[r2SCAN meta-GGA] Σ21 (111) twist grain boundary in diamond-cubic C (remark: from thin grains and few k-points, so it can be tenths of an eV off): theoretical band gap = 4.63 eV
[HSE06 on r²SCAN geometries] AlN (space group P63mc), ordered alloy with As on 1 of 8 N sites, wurtzite structure, neutral Al8N7As cell of symmetry P3m1, in tension along [0001], other stresses relaxed (remark: on a coarse k-mesh that may miss the band edges): band gap at the r2SCAN peak stress (highest occupied to lowest unoccupied level, zero if the solute adds carriers) = 1.95 eV